Calculations on the reaction Ir(EtCp)(cod)(g) + 30 HCOOH(g) → Ir(s) + 45 CO(g) + 51/2 H2(g) + 15 H2O(g) (cod: 1,5-cyclooctadiene) with RPBE//rev-vdW-DF2 (remark: this method missed its lab check, putting depositions too far uphill) yield a reaction energy without zero-point or thermal corrections of 40.57 eV, a Gibbs reaction energy at 200 °C, all gases at 1 bar each of -4.33 eV, a Gibbs reaction energy at 300 °C, all gases at 1 bar each of -12.06 eV and a Gibbs reaction energy at 400 °C, all gases at 1 bar each of -19.82 eV.

Calculations on the reaction MoCl4(g) + 6 Si2Cl6(g) → MoSi2(s) + 10 SiCl4(g) with RPBE//rev-vdW-DF2 (remark: this method missed its lab check, putting depositions too far uphill) yield a reaction energy without zero-point or thermal corrections of -4.14 eV, a Gibbs reaction energy at 200 °C, all gases at 1 bar each of -5.47 eV, a Gibbs reaction energy at 300 °C, all gases at 1 bar each of -5.70 eV and a Gibbs reaction energy at 400 °C, all gases at 1 bar each of -5.92 eV.

With rev-vdW-DF2, we obtain for the reaction Sc(Me-amd)Cp2(g) + 15/8 SiH2Cl2(g) → ScSi(s) + 5/2 CpH(g) + 7/8 SiHCl3(g) + 3/2 HCN(g) + 17/8 H2(g) + 1/4 N2(g) + 9/8 HCl(g) (Me-amd: N,N'-dimethylacetamidinate) (remark: this method missed its lab check, putting depositions too far uphill) a reaction energy without zero-point or thermal corrections of 6.72 eV, a Gibbs reaction energy at 200 °C, all gases at 1 bar each of 2.57 eV, a Gibbs reaction energy at 300 °C, all gases at 1 bar each of 1.83 eV and a Gibbs reaction energy at 400 °C, all gases at 1 bar each of 1.10 eV.

Calculations on the reaction 2 Co(CO)3(NO)(g) + SiHCl3(g) + 3 H2(g) → Co2Si(s) + 6 CO(g) + N2(g) + 3 HCl(g) + 2 H2O(g) with rev-vdW-DF2 (remark: this method missed its lab check, putting depositions too far uphill) yield a reaction energy without zero-point or thermal corrections of 1.86 eV, a Gibbs reaction energy at 200 °C, all gases at 1 bar each of -2.24 eV, a Gibbs reaction energy at 300 °C, all gases at 1 bar each of -3.08 eV and a Gibbs reaction energy at 400 °C, all gases at 1 bar each of -3.91 eV.

Calculations on the reaction 3 Al(CH3CH(CH2)CH3)3(g) + Ni(CO)4(g) → NiAl3(s) + 9 CH3C(CH2)CH3(g) + 4 CO(g) + 9/2 H2(g) with optB88-vdW//rev-vdW-DF2 (remark: this method missed its lab check, putting depositions too far uphill) yield a reaction energy without zero-point or thermal corrections of 7.71 eV, a Gibbs reaction energy at 200 °C, all gases at 1 bar each of -3.04 eV, a Gibbs reaction energy at 300 °C, all gases at 1 bar each of -4.97 eV and a Gibbs reaction energy at 400 °C, all gases at 1 bar each of -6.90 eV.

With RPBE//rev-vdW-DF2, we obtain for the reaction RhCp(CO)2(g) + 11/8 O2(g) → Rh(s) + 3/4 CpH(g) + 5/4 CO2(g) + 2 CO(g) + 1/4 H2O(g) (remark: this method missed its lab check, putting depositions too far uphill) a reaction energy without zero-point or thermal corrections of -4.25 eV, a Gibbs reaction energy at 200 °C, all gases at 1 bar each of -5.54 eV, a Gibbs reaction energy at 300 °C, all gases at 1 bar each of -5.79 eV and a Gibbs reaction energy at 400 °C, all gases at 1 bar each of -6.04 eV.

Calculations on the reaction 4 TiCpCl3(g) + SiHCl3(g) + H2(g) → TiSi(s) + 3 TiCl4(g) + 10 C2H2(g) + 3 HCl(g) with rev-vdW-DF2 (remark: this method missed its lab check, putting depositions too far uphill) yield a reaction energy without zero-point or thermal corrections of 26.73 eV, a Gibbs reaction energy at 200 °C, all gases at 1 bar each of 17.88 eV, a Gibbs reaction energy at 300 °C, all gases at 1 bar each of 16.25 eV and a Gibbs reaction energy at 400 °C, all gases at 1 bar each of 14.62 eV.

With r2SCAN+rVV10//rev-vdW-DF2, we obtain for the reaction TiI4(g) + 3/2 Si3H8(g) → TiSi2(s) + SiI4(g) + 3 H2(g) + 3/2 SiH4(g) (remark: this method missed its lab check, putting depositions too far uphill) a reaction energy without zero-point or thermal corrections of -0.30 eV, a Gibbs reaction energy at 200 °C, all gases at 1 bar each of -1.64 eV, a Gibbs reaction energy at 300 °C, all gases at 1 bar each of -1.88 eV and a Gibbs reaction energy at 400 °C, all gases at 1 bar each of -2.12 eV.

Calculations on the reaction Cu(hfac)(cod)(g) + AlH3(N(CH3)3)(g) → Cu(s) + AlH2(hfac)(g) + cod(g) + N(CH3)3(g) + 1/2 H2(g) (cod: 1,5-cyclooctadiene, hfac: hexafluoroacetylacetonate) with r2SCAN+rVV10//rev-vdW-DF2 (remark: this method missed its lab check, putting depositions too far uphill) yield a reaction energy without zero-point or thermal corrections of -0.90 eV, a Gibbs reaction energy at 200 °C, all gases at 1 bar each of -2.07 eV, a Gibbs reaction energy at 300 °C, all gases at 1 bar each of -2.29 eV and a Gibbs reaction energy at 400 °C, all gases at 1 bar each of -2.51 eV.

With RPBE//rev-vdW-DF2, we obtain for the reaction Co(iPr-amd)2(g) + 9/10 (CH3)3CNH2(g) → Co(s) + 9/10 CH3C(CH2)NH2(g) + 39/10 CH3CH2CH3(g) + 6/5 CHCNH2(g) + 14/5 HCN(g) (iPr-amd: N,N'-diisopropylacetamidinate) (remark: this method missed its lab check, putting depositions too far uphill) a reaction energy without zero-point or thermal corrections of 3.36 eV, a Gibbs reaction energy at 200 °C, all gases at 1 bar each of -2.88 eV, a Gibbs reaction energy at 300 °C, all gases at 1 bar each of -4.06 eV and a Gibbs reaction energy at 400 °C, all gases at 1 bar each of -5.23 eV.

With RPBE//rev-vdW-DF2, we obtain for the reaction Cu(hfac)(vtms)(g) + 2 Al(CH3)3(g) → CuAl2(s) + vtms(g) + 11/16 CF2CCHCCF(g) + 63/16 CH3F(g) + 2 CO(g) + 13/8 CH4(g) (hfac: hexafluoroacetylacetonate, vtms: vinyltrimethylsilane, SiC5H12) (remark: this method missed its lab check, putting depositions too far uphill) a reaction energy without zero-point or thermal corrections of 3.18 eV, a Gibbs reaction energy at 200 °C, all gases at 1 bar each of -1.22 eV, a Gibbs reaction energy at 300 °C, all gases at 1 bar each of -2.10 eV and a Gibbs reaction energy at 400 °C, all gases at 1 bar each of -2.96 eV.

With rev-vdW-DF2, we obtain for the reaction 3 MoO2Br2(g) + 2 Si2H6(g) → Mo(s) + 2 MoOBr3(g) + 4 SiO(g) + 6 H2(g) (remark: this method missed its lab check, putting depositions too far uphill) a reaction energy without zero-point or thermal corrections of 5.53 eV, a Gibbs reaction energy at 200 °C, all gases at 1 bar each of 0.84 eV, a Gibbs reaction energy at 300 °C, all gases at 1 bar each of -0.06 eV and a Gibbs reaction energy at 400 °C, all gases at 1 bar each of -0.97 eV.

Calculations on the reaction Co(iPr-amd)2(g) + 3 SiH2I2(g) → CoSi2(s) + 2 HiPr-amd(g) + SiI2(g) + 4 HI(g) (HiPr-amd: N,N'-diisopropylacetamidine, iPr-amd: N,N'-diisopropylacetamidinate) with rev-vdW-DF2 (remark: this method missed its lab check, putting depositions too far uphill) yield a reaction energy without zero-point or thermal corrections of 0.25 eV, a Gibbs reaction energy at 200 °C, all gases at 1 bar each of -1.82 eV, a Gibbs reaction energy at 300 °C, all gases at 1 bar each of -2.24 eV and a Gibbs reaction energy at 400 °C, all gases at 1 bar each of -2.66 eV.

Calculations on the reaction Ni(CH2CHCH2)Cp(g) + 1/3 HCHO(g) → Ni(s) + 5/3 CpH(g) + 1/3 H2O(g) with optB88-vdW//rev-vdW-DF2 (remark: this method missed its lab check, putting depositions too far uphill) yield a reaction energy without zero-point or thermal corrections of -0.60 eV, a Gibbs reaction energy at 200 °C, all gases at 1 bar each of -1.04 eV, a Gibbs reaction energy at 300 °C, all gases at 1 bar each of -1.12 eV and a Gibbs reaction energy at 400 °C, all gases at 1 bar each of -1.21 eV.

Calculations on the reaction W(CH3)6(g) + 3 chd(g) → W(s) + 3 C6H6(g) + 6 CH4(g) (chd: 1,3-cyclohexadiene) with RPBE//rev-vdW-DF2 (remark: this method missed its lab check, putting depositions too far uphill) yield a reaction energy without zero-point or thermal corrections of -8.59 eV, a Gibbs reaction energy at 200 °C, all gases at 1 bar each of -11.64 eV, a Gibbs reaction energy at 300 °C, all gases at 1 bar each of -12.24 eV and a Gibbs reaction energy at 400 °C, all gases at 1 bar each of -12.82 eV.

With optB88-vdW//rev-vdW-DF2, we obtain for the reaction 3 MoBr4(g) + SiHCl3(g) + 11/2 H2(g) → Mo3Si(s) + 3/2 Br2(g) + 9 HBr(g) + 3 HCl(g) (remark: this method missed its lab check, putting depositions too far uphill) a reaction energy without zero-point or thermal corrections of 6.04 eV, a Gibbs reaction energy at 200 °C, all gases at 1 bar each of 3.57 eV, a Gibbs reaction energy at 300 °C, all gases at 1 bar each of 3.08 eV and a Gibbs reaction energy at 400 °C, all gases at 1 bar each of 2.61 eV.